SiO₂/Si(001) stack (structure 3), O atom (bonded to 2 Si at 1.60 Å with an angle of 162°; 3.2 Å from the defect's centre; 2.2 Å into the amorphous SiO2 from the interface) at a Si dangling bond (backed by three Si) with added F (charge 0; 0.1 Å into the Si from the interface) in a stack; HSE06 ΔSCF (remark: atoms' shifts narrowly missed their lab check; one small model of the interface); O 1s chemical shift from the average binding energy in the bulk-like region of the amorphous SiO₂ in the absence of the defect -0.19 eV
reaction AlCpCl* → Al(Cp)* + Cl* on Al/Ni-terminated NiAl(110); RPBE//rev-vdW-DF2; forward barrier Ea,fwd, referenced to the adsorbed reactant 0.10 eV
wurtzite AlN (P63mc), interstitial Al, charge 0, spin 1/2, about Cs symmetry, nucleus: Al with 4 N at 1.87 to 1.91 Å, 2.83 Å from the atom with the most spin; PBEsol on HSE06 geometries (remark: the isotropic part lacks core polarization); isotropic component of the aluminum-27 hyperfine interaction 23.0 MHz; axial part b of the aluminum-27 hyperfine interaction (A∥ = A_iso + 2b) 1.05 MHz
Si₂Cl₆ adsorbed on Cl-terminated Ge(100)-(2×1) with one Cl per dimer atom, not dissociated, surface concentration 0.78E14 cm-2; r2SCAN+rVV10; E_def,surf 0.01 eV; adsorbate deformation energy 0.08 eV; ΔE_int of the deformed adsorbate and slab -0.47 eV; dispersion component of the adsorption energy from the nonlocal correlation functional -0.35 eV
peracetic acid oxidation of the Ge–Ge bond of the Ge model cluster Ge(GeH₃)₂(OH)–GeH₃ in water, 3 additional explicit water molecules, 1 M etchant, single-step oxidation; PBE0-D3(BJ)/SMD//B3LYP-D4 (remark: this method missed its lab check; the change with temperature is unreliable; B3LYP-D4 and ωB97M-V disagree, so the saddle may be misplaced; ωB97M-V's barriers for Ge and SiGe are far above those from measured etch rates); log10 of the pseudo-first-order Eyring rate constant per bond in s⁻¹ at 80 °C and 1 mol/L etchant -5.5
amorphous SiO2 with 4.1 OH per nm², etch step (*O)SiF3 + SF4(g) → *OSF3 + SiF4(g) (SF4 breaking the last Si-O back bond; once the site has reacted with 2 HF), at the Si that starts bonded to F at 1.56, F at 1.57, F at 1.57 and O at 1.60 Å, whose 1.60 Å bond breaks, 1.45 nm² cell; HSE06-D3(BJ)//r2SCAN+rVV10 with a CCSD(T) cluster correction (remark: r2SCAN+rVV10 missed its lab check on barriers; a better way to the gas may need less; one patch of a glass that a learned potential made; one site of one small amorphous model; the surface is metastable, as it has a lower form); max(E_later − E_earlier) over all pairs of states on the reaction pathway, desorption included 0.74 eV
dipolar dissociation (DD) channel e⁻ + SiClBr₂I → Br⁻ + [SiClBrI]⁺ + e⁻ (gas phase); B2GP-PLYP-D3(BJ)//ωB97X-D3(BJ) (remark: not checked against measurements); 0 K thermochemical threshold energy 7.95 eV
aqueous conversion of [Ta(C6H4O2)2(OH)(H2O)2] (pentagonal bipyramidal, singlet, ligand bound by 4 phenolic O) to [Ta(C6H4O2)2(OH)(H2O)] (octahedral, singlet, ligand bound by 4 phenolic O), balanced by liquid water; ligand, in any protonation state: catecholate; ωB97M-V/SMD//B3LYP-D4 with no outer waters (remark: not checked against measurements); standard Gibbs free energy change at 25 °C -4.5 kJ/mol
non-crystalline In–Ga–Zn oxide with [In]:[Ga]:[Zn] = 3:1:2, O atom (bonded to 4 In; 2.76 Å from the defect) at an O vacancy holding one H (charge +1; as H on metal; the missing O was bonded to 2 In, 1 Ga and 1 Zn; nearest metals Zn at 2.0 Å, In at 2.1 Å, Ga at 2.3 Å, In at 2.5 Å and Zn at 3.2 Å); DFT-r2SCAN (remark: such values missed their lab check; a learned potential made the glass); C_Q(¹⁷O) 3.93 MHz; EFG tensor asymmetry 0.47
gaseous TiCpF2⁺, singlet, cation of: (cyclopentadienyl)difluorotitanium; ωB97X-D3(BJ); shortest distance from the central titanium atom to a ligand carbon atom 2.267 Å; maximum centre-to-ligand Ti–C distance 2.315 Å; central atom–ligand distance d(Ti–F) 1.734 Å; cyclopentadienyl–titanium–fluorine angle 122 deg; fluorine–titanium–fluorine angle 117 deg
non-crystalline In–Ga–Zn oxide with [In]:[Ga]:[Zn] = 1:1:4, O atom (bonded to 1 Ga and 3 Zn; 3.81 Å from the defect) at an O vacancy holding one H (charge -1; as H on metal; the missing O was bonded to 4 Zn; nearest metals Zn at 1.9 Å, Zn at 2.1 Å, Zn at 2.1 Å, Zn at 2.8 Å and Zn at 3.0 Å); DFT-r2SCAN (remark: such values missed their lab check; a learned potential made the glass; it may ionize in a larger cell; metals trap two of the electrons, and in HSE06 such forms are almost never as stable as charge +1); C_Q(¹⁷O) -1.45 MHz; EFG tensor asymmetry 0.60
Ag3Sb (Pmmn), r2SCAN structure, axes a < c < b; PBEsol + Boltzmann transport with a constant relaxation time (remark: the same calculation in r2SCAN missed its lab check on Hall coefficients for a constant mean free path; a component's sign depends on the scattering that is assumed); ordinary RH (B ∥ a, B → 0, 295 K) -6.55 ×10⁻¹⁰ m³/C; weak-field ordinary Hall coefficient at 295 K with the magnetic field along the b axis -0.535 ×10⁻¹⁰ m³/C; low-field ordinary Hall coefficient RH at 295 K for B ∥ c -1.98 ×10⁻¹⁰ m³/C; ordinary Hall coefficient R0 in the weak-field limit at 295 K, averaged over directions (negative for electron-like carriers) -3.02 ×10⁻¹⁰ m³/C
amorphous In-Ga-Zn oxide (In:Ga:Zn = 2:1:1), O atom (bonded to 1 In, 1 Ga and 1 Zn; 3.28 Å from the defect) at an O vacancy holding two H (charge +2; as one H on metal and a hydroxyl; the missing O was bonded to 3 In and 1 Zn; nearest metals Zn at 1.8 Å, In at 2.1 Å, In at 2.4 Å, In at 2.4 Å and Ga at 3.8 Å); DFT-r2SCAN (remark: such values missed their lab check; a learned potential made the glass); C_Q(¹⁷O) 4.66 MHz; EFG tensor asymmetry 0.55
fluorite-type CoSi2 (Fm-3m), Pt on Co's site; RPBE (remark: not checked against measurements); Ω_rel 9.2 Å3; biaxial strain coefficient of the formation energy, (001) plane, tensile strain positive -74 meV/%; strain coefficient of the formation energy for uniaxial stress along [100], tension positive -23 meV/%
TiO₂(101) (anatase, clean surface), ordered monolayer of the carboxylic acid C5H10O2 (R-COOH → RCOO* + H*, R = butyl, H* on a surface anion), 2.58 molecules/nm², 1 per cell; r2SCAN+rVV10 on rev-vdW-DF2 geometries (remark: not checked against measurements); grafting energy per molecule from the vapour onto the ungrafted surface (favourable when negative) -1.78 eV
electron-induced loss of a singly charged chlorine cation from gas-phase RuCl₂(OH) leaving neutral RuCl(OH) and 2 free electrons; ωB97M-V//ωB97X-D3(BJ) (remark: not checked against measurements; a ground state's spin is unsure); 0 K thermochemical threshold energy 15.57 eV
non-crystalline In–Ga–Zn oxide with [In]:[Ga]:[Zn] = 1:3:2, Ga atom (with a share of the trapped electrons; neighbours O at 1.87, 1.91 and 1.97 Å; nearest metal Ga at 2.54 Å; 3.46 Å from the defect) at interstitial H (charge -1; as a hydroxyl; nearest metals Ga at 2.4 Å, In at 2.7 Å, In at 2.8 Å, Ga at 3.1 Å and Zn at 3.4 Å); DFT-r2SCAN (remark: not checked against measurements; a learned potential made the glass; metals trap two of the electrons, and in HSE06 such forms are almost never as stable as charge +1; without the cell's charged background, about 0.2 eV higher per unit of positive charge; with the core hole its sign may differ); initial-state ΔBE(Ga 1s) vs. the Ga mean in the defect-free film 0.26 eV; ΔEB(Ga 1s, initial state) with respect to the same site in the defect-free cell 0.19 eV
SrTiO₃ (perovskite, 8 f.u. cell, 4 Ba in place of Sr), one quasi-random cell, (001) film at +1% biaxial strain, space group Ama2, pseudocubic axes a ≤ b, single domain at 0 K and fixed strain; DFT (LDA) (remark: the same calculation in r2SCAN+rVV10 missed its lab check; for one orientation of the dopants; the cell is polar, so this may be a frozen ferroelectric's response; omits the quantum motion that keeps real SrTiO3 non-polar); average static dielectric constant 125; out-of-plane ε(0) 212; static dielectric tensor component εaa 80.7; static εr along b 80.7; static permittivity parallel to the c axis 212
gas-phase reaction [LuI3]2 → 2 LuI3; r2SCAN-D4//PBE0-D3(BJ) (remark: not checked against measurements); ΔH_298K of dissociation 201.1 kJ/mol
the reaction NH3* + F* → NH2* + HF* on Rh(111); rev-vdW-DF2 (remark: this method missed its lab check; a lower minimum lies just before the saddle); activation energy Ea (reference: reactants adsorbed separately) 0.67 eV
wurtzite-structure AlN containing 16.7 at.% magnesium and 8.33 at.% tantalum relative to total cations, zero external stress, random alloy modelled by one Al₃₆Mg₈Ta₄N₄₈ SQS; r2SCAN+rVV10 (remark: not checked against measurements); a-axis lattice constant 3.180 Å; c 5.024 Å
gas-phase adduct of NbBr₅ with CH₃OH preceding protonolysis to Nb(CH₃O)Br₄ and HBr, multiplicity = 1; ωB97X-D3(BJ); H-Br internuclear distance for the bond formed in going from reactants to products 2.62 Å; Mayer bond order of the new H–Br bond made by the reaction 0.00
amorphous SiOCN with 11% H (modelled as Si40O40N18C10H14), one HF molecule; transition-state theory on r2SCAN on r2SCAN+rVV10 geometries (remark: not checked against measurements; the glass is a bond-switching model; for the intact gas, which may also react with the glass; uncertain by an order of magnitude or more; a real film may be far more permeable; in some cells one of the path's saddles is unconfirmed, so the barrier may be too low, or the gas only turns or shifts at the saddle); 5-cell median of log₁₀ permeability at 200 °C in the dilute limit, with permeability in mol·m/(m²·s·Pa) -13.3; 5-cell median of log₁₀ permeability at 400 °C in the dilute limit, with permeability in mol·m/(m²·s·Pa) -13.3
Cu₂O(100) with 5.6 bridging OH/nm² (model of native copper oxide), reaction [C4H12NSi]* + Ru(tmm)(CO)3 → [C4H12NSi]Ru(tmm)(CO)2* + CO (Ru(tmm)(CO)3 = tricarbonyl(trimethylenemethane)ruthenium) at a full inhibitor layer of bis(dimethylamino)dimethylsilane (bound by SiMe2(NMe2)2 + H* → SiC4H12N* + C2H7N; 1.4 per nm²), less one molecule per cell,, 1.43 nm² of surface per supercell; HSE06-D3(BJ)//r2SCAN+rVV10 (remark: not checked against measurements; an unconfirmed saddle); energy of the transition state with respect to the separated reactants 1.53 eV; activation barrier from the adsorbed state 2.31 eV